r2SCAN+rVV10 run on amorphous Na2Si2O5, one N2 molecule, at one cell's bottleneck, in a ring of 3 Na, 3 Si and 6 O atoms, centred 1.04 Å from the nearest atom of the undisturbed glass, closest contact N to Na 2.43 Å (remark: not checked against measurements; a learned potential made the glass; bonds of the glass change; a lower path may be missing) finished: overall permeation barrier along the optimal minimum-energy path (MEP) through the glass, referenced to the isolated gas species = 1.39 eV, diffusion activation energy E_D (maximum along the most favourable pathway through the glass, measured from the most stable site) = 1.58 eV, zero-point contribution to the permeation barrier = 0.06 eV
PBE0-D3(BJ) on r2SCAN+rVV10 geometries run on HfAl2O5 glass, one Ne atom, at one cell's bottleneck, in a ring of 2 Al, 2 Hf and 4 O atoms, centred 1.65 Å from the nearest atom of the undisturbed glass, closest contact Ne to Al 2.15 Å (remark: not checked against measurements; a learned potential made the glass) finished: overall permeation barrier along the optimal minimum-energy path (MEP) through the glass, referenced to the isolated gas species = 3.18 eV, diffusion activation energy E_D (maximum along the most favourable pathway through the glass, measured from the most stable site) = 2.51 eV
r2SCAN+rVV10 run on Al3O3N glass, one Kr atom, at one cell's bottleneck, in a ring of 5 Al, 3 N and 2 O atoms, centred 1.85 Å from the nearest atom of the undisturbed glass, closest contact Kr to Al 2.33 Å (remark: not checked against measurements; a learned potential made the glass; bonds of the glass change; a lower path may be missing) finished: overall permeation barrier along the optimal minimum-energy path (MEP) through the glass, referenced to the isolated gas species = 7.81 eV, diffusion activation energy E_D (maximum along the most favourable pathway through the glass, measured from the most stable site) = 5.01 eV, zero-point contribution to the permeation barrier = 0.03 eV
r2SCAN on r2SCAN+rVV10 geometries run on amorphous GeS2, one Cl2 molecule (remark: not checked against measurements; a learned potential made the glass; for the intact gas, which may also react with the glass; in some cells the gas reacts beyond the saddle, or the barrier is only a lower bound for its path, or one of the path's saddles is unconfirmed, so the barrier may be too low) finished: overall permeation barrier along the optimal minimum-energy path (MEP) through the glass, referenced to the isolated gas species (5-cell median) = 1.04 eV, median E_a for diffusion (highest transition state on the easiest route through the glass vs. the most stable site, n = 5 cells) = 1.29 eV
PBE0-D3(BJ) on r2SCAN+rVV10 geometries run on La2Si2O7 glass, one Ar atom (remark: not checked against measurements; a learned potential made the glass; in some cells one of the path's saddles is unconfirmed, so the barrier may be too low, or what the saddle joins is unconfirmed, or the top is approximate, as no saddle converged) finished: overall permeation barrier along the optimal minimum-energy path (MEP) through the glass, referenced to the isolated gas species (5-cell median) = 2.86 eV, median E_a for diffusion (highest transition state on the easiest route through the glass vs. the most stable site, n = 5 cells) = 2.32 eV
r2SCAN on r2SCAN+rVV10 geometries run on MgAl2O4 glass, one H2 molecule, at one cell's bottleneck, in a ring of 2 Al, 2 Mg and 4 O atoms, centred 1.18 Å from the nearest atom of the undisturbed glass, closest contact H to Mg 1.86 Å (remark: not checked against measurements; a learned potential made the glass; bonds of the glass change) finished: overall permeation barrier along the optimal minimum-energy path (MEP) through the glass, referenced to the isolated gas species = 1.65 eV, diffusion activation energy E_D (maximum along the most favourable pathway through the glass, measured from the most stable site) = 1.41 eV
r2SCAN+rVV10 run on GeSe2 glass, one Xe atom, bottleneck of one cell, d(center–nearest atom) = 2.5 Å in the unperturbed host, guest–host d_min = 3.16 Å for Xe···Se (remark: not checked against measurements; a learned potential made the glass; the top is approximate, as no saddle converged) finished: overall permeation barrier along the optimal minimum-energy path (MEP) through the glass, referenced to the isolated gas species = 1.30 eV, diffusion activation energy E_D (maximum along the most favourable pathway through the glass, measured from the most stable site) = 1.57 eV, zero-point contribution to the permeation barrier = 0.01 eV
PBE0-D3(BJ) on r2SCAN+rVV10 geometries run on TiO2 glass, one N2 molecule, at one cell's bottleneck, in a ring of 7 Ti and 7 O atoms, centred 0.75 Å from the nearest atom of the undisturbed glass, closest contact N to O 2.07 Å (remark: not checked against measurements; a learned potential made the glass; bonds of the glass change; a lower path may be missing) finished: overall permeation barrier along the optimal minimum-energy path (MEP) through the glass, referenced to the isolated gas species = 4.01 eV, diffusion activation energy E_D (maximum along the most favourable pathway through the glass, measured from the most stable site) = 2.79 eV
PBE0-D3(BJ) on r2SCAN+rVV10 geometries run on SnO2 glass, one N2 molecule, at one cell's bottleneck, in a ring of 5 Sn and 5 O atoms, centred 1.64 Å from the nearest atom of the undisturbed glass, closest contact N to O 2.26 Å (remark: not checked against measurements; a learned potential made the glass; bonds of the glass change; for the intact gas, which may also react with the glass) finished: overall permeation barrier along the optimal minimum-energy path (MEP) through the glass, referenced to the isolated gas species = 4.07 eV, diffusion activation energy E_D (maximum along the most favourable pathway through the glass, measured from the most stable site) = 4.10 eV
rev-vdW-DF2 on r2SCAN+rVV10 geometries run on HfO2 glass, one triplet O2 molecule (remark: not checked against measurements; a learned potential made the glass; the search can miss sites where the gas takes an electron or reacts; for the intact gas, which may also react with the glass; may be too low, as a cell with no path isn't counted; in some cells the gas only turns or shifts at the saddle, or the gas is partly an ion, which semilocal DFT favours, or some of the gas's spin passes to the glass, or a lower path may be missing, or the top is approximate, as no saddle converged) finished: overall permeation barrier along the optimal minimum-energy path (MEP) through the glass, referenced to the isolated gas species (4-cell median) = 3.39 eV, median E_a for diffusion (highest transition state on the easiest route through the glass vs. the most stable site, n = 4 cells) = 2.32 eV
r2SCAN on r2SCAN+rVV10 geometries run on boron-doped amorphous silica (4 B per 15 Si, Si30B8O72 supercell), one He atom, at one cell's bottleneck, in a ring of 6 Si, 2 B and 8 O atoms, centred 2.07 Å from the nearest atom of the undisturbed glass, closest contact He to O 2.26 Å (remark: not checked against measurements; the glass is a bond-switching model) finished: overall permeation barrier along the optimal minimum-energy path (MEP) through the glass, referenced to the isolated gas species = 0.31 eV, diffusion activation energy E_D (maximum along the most favourable pathway through the glass, measured from the most stable site) = 0.32 eV
rev-vdW-DF2 on r2SCAN+rVV10 geometries run on amorphous TiSi2O6, one triplet O2 molecule, at one cell's bottleneck, in a ring of 2 Ti, 4 Si and 6 O atoms, centred 1.97 Å from the nearest atom of the undisturbed glass, closest contact O to O 2.52 Å (remark: not checked against measurements; a learned potential made the glass; the search can miss sites where the gas takes an electron or reacts) finished: overall permeation barrier along the optimal minimum-energy path (MEP) through the glass, referenced to the isolated gas species = 0.85 eV, diffusion activation energy E_D (maximum along the most favourable pathway through the glass, measured from the most stable site) = 1.09 eV
r2SCAN+rVV10 run on p-OSG (SiCOH) with 2 CH3 per 3 Si (cell composition Si27C18O45H54), one NO molecule, bottleneck of one cell, d(center–nearest atom) = 2.6 Å in the unperturbed host, guest–host d_min = 2.72 Å for N···H (remark: not checked against measurements; the glass is a bond-switching model; the search can miss sites where the gas takes an electron or reacts; the top is approximate, as no saddle converged) finished: overall permeation barrier along the optimal minimum-energy path (MEP) through the glass, referenced to the isolated gas species = -0.13 eV, diffusion activation energy E_D (maximum along the most favourable pathway through the glass, measured from the most stable site) = 0.14 eV, zero-point contribution to the permeation barrier = 0.01 eV
r2SCAN+rVV10 run on As2Se3 glass, one NO molecule, bottleneck of one cell, d(center–nearest atom) = 1.83 Å in the unperturbed host, guest–host d_min = 2.56 Å for N···Se (remark: not checked against measurements; a learned potential made the glass; the search can miss sites where the gas takes an electron or reacts; a lower path may be missing) finished: overall permeation barrier along the optimal minimum-energy path (MEP) through the glass, referenced to the isolated gas species = 0.57 eV, diffusion activation energy E_D (maximum along the most favourable pathway through the glass, measured from the most stable site) = 0.88 eV, zero-point contribution to the permeation barrier = 0.03 eV
r2SCAN on r2SCAN+rVV10 geometries run on Si4O5N2 glass, one H2 molecule, at one cell's bottleneck, in a ring of 7 Si, 4 N and 3 O atoms, centred 2.22 Å from the nearest atom of the undisturbed glass, closest contact H to O 2.25 Å (remark: not checked against measurements; a learned potential made the glass) finished: overall permeation barrier along the optimal minimum-energy path (MEP) through the glass, referenced to the isolated gas species = 0.34 eV, diffusion activation energy E_D (maximum along the most favourable pathway through the glass, measured from the most stable site) = 0.36 eV
PBE0-D3(BJ) on r2SCAN+rVV10 geometries run on amorphous Y2O3, one Ar atom, at one cell's bottleneck, centred 1.89 Å from the nearest atom of the undisturbed glass, closest contact Ar to O 2.43 Å (remark: not checked against measurements; a learned potential made the glass; bonds of the glass change; the gas only turns or shifts at the saddle; the barrier is only a lower bound for its path; a lower path may be missing) finished: overall permeation barrier along the optimal minimum-energy path (MEP) through the glass, referenced to the isolated gas species = 3.82 eV, diffusion activation energy E_D (maximum along the most favourable pathway through the glass, measured from the most stable site) = 2.86 eV
PBE0-D3(BJ) on r2SCAN+rVV10 geometries run on Y2Si2O7 glass, one H2O molecule, bottleneck of one cell, d(center–nearest atom) = 1.81 Å in the unperturbed host, guest–host d_min = 1.35 Å for H···O (remark: not checked against measurements; a learned potential made the glass; bonds of the glass change; for the intact gas, which may also react with the glass; the gas reacts beyond the saddle; a lower path may be missing) finished: overall permeation barrier along the optimal minimum-energy path (MEP) through the glass, referenced to the isolated gas species = 1.85 eV, diffusion activation energy E_D (maximum along the most favourable pathway through the glass, measured from the most stable site) = 2.72 eV
r2SCAN+rVV10 run on amorphous ZrSiO4, one Ne atom, at one cell's bottleneck, in a ring of 3 Zr, 2 Si and 5 O atoms, centred 1.99 Å from the nearest atom of the undisturbed glass, closest contact Ne to O 2.25 Å (remark: not checked against measurements; a learned potential made the glass) finished: overall permeation barrier along the optimal minimum-energy path (MEP) through the glass, referenced to the isolated gas species = 1.58 eV, diffusion activation energy E_D (maximum along the most favourable pathway through the glass, measured from the most stable site) = 1.61 eV, zero-point contribution to the permeation barrier = 0.05 eV
r2SCAN+rVV10 run on Si44O66 model of amorphous SiOₓ with x = 1.5, one NH3 molecule, at one cell's bottleneck, in a ring of 7 Si and 5 O atoms, centred 1.57 Å from the nearest atom of the undisturbed glass, closest contact H to O 1.80 Å (remark: not checked against measurements; the glass is a bond-switching model; for the intact gas, which may also react with the glass; a lower path may be missing) finished: overall permeation barrier along the optimal minimum-energy path (MEP) through the glass, referenced to the isolated gas species = 0.84 eV, diffusion activation energy E_D (maximum along the most favourable pathway through the glass, measured from the most stable site) = 1.52 eV, zero-point contribution to the permeation barrier = 0.18 eV
rev-vdW-DF2 on r2SCAN+rVV10 geometries run on organosilicate glass (SiCOH) with one methyl group to three Si (modelled as Si30C10O55H30), one NH3 molecule, at one cell's bottleneck, centred 1.11 Å from the nearest atom of the undisturbed glass, closest contact H to H 2.08 Å (remark: not checked against measurements; the glass is a bond-switching model; a lower path may be missing; the top is approximate, as no saddle converged) finished: overall permeation barrier along the optimal minimum-energy path (MEP) through the glass, referenced to the isolated gas species = 0.36 eV, diffusion activation energy E_D (maximum along the most favourable pathway through the glass, measured from the most stable site) = 0.87 eV
PBE0-D3(BJ) on r2SCAN+rVV10 geometries run on Hf2Si2O5N2 glass, one N2 molecule (remark: not checked against measurements; a learned potential made the glass; for the intact gas, which may also react with the glass; in some cells the barrier is only a lower bound for its path, or the gas is partly an ion, which semilocal DFT favours) finished: overall permeation barrier along the optimal minimum-energy path (MEP) through the glass, referenced to the isolated gas species (5-cell median) = 2.99 eV, median E_a for diffusion (highest transition state on the easiest route through the glass vs. the most stable site, n = 5 cells) = 2.85 eV
PBE0-D3(BJ) on r2SCAN+rVV10 geometries run on Zr2Al2O7 glass, one Ne atom, at one cell's bottleneck, in a ring of 4 Al, 1 Zr and 5 O atoms, centred 0.91 Å from the nearest atom of the undisturbed glass, closest contact Ne to O 2.24 Å (remark: not checked against measurements; a learned potential made the glass; bonds of the glass change) finished: overall permeation barrier along the optimal minimum-energy path (MEP) through the glass, referenced to the isolated gas species = 3.30 eV, diffusion activation energy E_D (maximum along the most favourable pathway through the glass, measured from the most stable site) = 3.02 eV
r2SCAN on r2SCAN+rVV10 geometries run on standard-density a-SiO2 network prepared by the bond-switch technique, one HCl molecule, at one cell's bottleneck, in a ring of 9 Si and 9 O atoms, centred 1.92 Å from the nearest atom of the undisturbed glass, closest contact H to O 2.20 Å (remark: not checked against measurements; the glass is a bond-switching model) finished: overall permeation barrier along the optimal minimum-energy path (MEP) through the glass, referenced to the isolated gas species = 1.61 eV, diffusion activation energy E_D (maximum along the most favourable pathway through the glass, measured from the most stable site) = 1.81 eV
PBE0-D3(BJ) on r2SCAN+rVV10 geometries run on LaAlO3 glass, one Ar atom, at one cell's bottleneck, in a ring of 3 Al, 2 La and 5 O atoms, centred 1.95 Å from the nearest atom of the undisturbed glass, closest contact Ar to O 2.56 Å (remark: not checked against measurements; a learned potential made the glass; bonds of the glass change) finished: overall permeation barrier along the optimal minimum-energy path (MEP) through the glass, referenced to the isolated gas species = 2.71 eV, diffusion activation energy E_D (maximum along the most favourable pathway through the glass, measured from the most stable site) = 1.89 eV